Calculated properties

[r2SCAN meta-GGA] Ca4Pd3Ge (Pmm2): width of hyperbolic range = 0.06 eV, mean interband ε2 from 800 to 2500 nm = 28
[r2SCAN meta-GGA] AgF4KMg (I4mm): computed band gap = 3.1 eV
[r2SCAN+rVV10] C17H18N2O (P2_1): field gradient Vzz (O) = -14.9 ×10²¹ V/m², field gradient's asymmetry (O) = 0.25, quadrupole coupling size (O) = 9.22 MHz, highest NQR line (O) = 2.73 MHz
[r2SCAN meta-GGA] NiPt6Si2 (C2/m): field gradient Vzz (Ni) = -3.97 ×10²¹ V/m², field gradient's asymmetry (Ni) = 0.31, quadrupole coupling size (Ni) = 15.5 MHz, highest NQR line (Ni) = 7.89 MHz, field gradient Vzz (Si) = 1.22 ×10²¹ V/m², field gradient's asymmetry (Si) = 0.89